compound, method, interfacial work of separation [J/m2], minimum interfacial distance [Å], contact potential difference Φ(CuAu₃) − Φ(Cr₂AlC) [eV]
Pm-3m CuAu₃(111)/P6₃/mmc Cr₂AlC(0001), r2SCAN+rVV10, 4.07, 2.70, 0.450